First-principles data

1. Ag3AsS4 [Pmn21], +6.75% shear strain between [100] and [010]: r²SCAN50 calculated E$_{gap}$ 4.4 eV
2. Ag$_2$Br$_5$HfI [I4mm]: HSE06 hybrid DFT calculated E$_{gap}$ 2.9 eV
3. AlW$_3$ [P4/mmm], same cell size and shape as Nb$_3$Al: DFT-LDA calculated E$_{gap}$ 0.0 eV
4. MgLi$_{2}$SiTe$_{4}$ [I-42m]: HSE06 hybrid DFT calculated E$_{gap}$ 2.3 eV
5. C$_4$H$_9$NO$_2$Se [P-1], pressure: 6 GPa: B3LYP+SOC calculated E$_{gap}$ 5.1 eV
6. PuRu$_2$ [P6$_3$/mmc]: GGA-PBEsol calculated E$_{gap}$ 0.0 eV [experimental value: PuRu2 (MgCu2 type, Fd-3m): band gap 0 eV (metallic, no gap)]
7. CuPbMg2O4 [Pmm2], on the lattice of CdPbMg2O4: HSE06 hybrid DFT calculated E$_{gap}$ 1.9 eV
8. orthorhombic HgO, uniaxial [010] strain of -2.4%, laterally clamped: HSE06+D3(BJ) calculated E$_{gap}$ 2.1 eV [experimental value: unstrained HgO (Pnma): band gap 2.15 eV (300 K)]
9. AgK$_7$O$_4$ [Imm2]: DFT-LDA calculated E$_{gap}$ 0.3 eV
10. As$_2$Ba$_2$Hg [Cmc2$_1$], ε$_{biax}$ = -0.8% in the (001) plane: evGW@r²SCAN calculated E$_{gap}$ 0.5 eV
11. y-O$_7$Si$_2$Y$_2$, ε$_{biax}$ = -1% in the (010) plane: HSE06 hybrid DFT calculated E$_{gap}$ 7.1 eV
12. CoRuSc$_4$ [I422]: DFT-LDA calculated E$_{gap}$ 0.0 eV
13. Mn2Fe3Tl4 [P-3m1], at 12 GPa: HSE06 hybrid DFT calculated E$_{gap}$ 0.0 eV
14. Ag$_{10}$Te$_{4}$SeS [C2], P = 1.5 GPa: SOGGA11 calculated E$_{gap}$ 0.0 eV
15. AgCa$_2$CuLa$_2$Pd$_2$ [Cm], pressure: 1.5 GPa: r²SCAN+SOC calculated E$_{gap}$ 0.0 eV
16. Cd$_6$MgS$_8$Zn [P-42m], pressure: 4 GPa: GLLB-SC calculated E$_{gap}$ 3.0 eV
17. As$_5$Ce [P2$_1$/m], pressure: 4.5 GPa: HSE06 hybrid DFT calculated E$_{gap}$ 0.0 eV
18. CrGaPt$_2$ [P4/mmm]: GGA-PBEsol calculated E$_{gap}$ 0.0 eV
19. Co$_2$Ni$_5$Rh$_4$ [P-1]: HISS calculated E$_{gap}$ 0.0 eV
20. FeO$_6$Pb$_2$Zn [R3], under uniaxial strain of +1.5% in the [0001] direction: GGA-PBEsol calculated E$_{gap}$ 0.0 eV
21. TaVNi4 [Pmmn]: GGA-PBEsol calculated E$_{gap}$ 0.0 eV
22. I$_5$P [P4/nmm], pressure: 8 GPa: BEEF-vdW calculated E$_{gap}$ 0.0 eV
23. Br$_4$CsLi$_2$Rb [Imm2]: vdW-DF-C09 calculated E$_{gap}$ 4.3 eV
24. Hg$_6$MgPbSe$_8$ [Pm]: HSE06 hybrid DFT calculated E$_{gap}$ 0.7 eV